Calculations on orthorhombic Ni2As (Immm, orthorhombic) with DFT-PBEsol yield a density of states within about 0.2 eV of the Fermi energy of 0.514 states/eV per atom, a mean carrier speed at the Fermi energy of 5.061 10⁵ m/s, a direction-averaged Drude plasma frequency of 5.672 eV and a directionally averaged resistivity–mean free path product of 8.971 10⁻¹⁶ Ω m².
With optB86b-vdW, we obtain for trigonal Hf4Si2CN (P-3m1, trigonal) a density of states within about 0.2 eV of the Fermi energy of 0.342 states/eV per atom.